{"formula": "monoclinic HfO2", "case": "Zr-Cu pair (Zr_Hf–Cu_i)", "xc": "PBE0", "(3+/2+) CTL above the VBM [eV]": 1.00, "(2+/1+) CTL above the VBM [eV]": 2.80, "(1+/1-) CTL above the VBM [eV]": 5.16}